{"formula": "InGaSTe", "sg": "R3m", "xc": "HSE06+D3(BJ)", "computed VBM–CBM gap [eV]": 1.36}